Simulation summary

With LAK on r²SCAN geometries, we obtain for an O atom (bonded to 2 In and 2 Zn; 3.95 Å from the defect) at interstitial H (charge -1; as a hydroxyl; nearest metals Ga at 2.4 Å, In at 2.5 Å, In at 2.8 Å, In at 3.2 Å and Zn at 3.3 Å) in a-InGaZnO4 model prepared by cooling at 3 K/ps (remark: such values missed their lab check; a learned potential made the glass; it may ionize in a larger cell; metals trap two of the electrons, and in HSE06 such forms are almost never as stable as charge +1; includes a lasting rearrangement of the glass) a ¹⁷O C_Q of 1.14 MHz.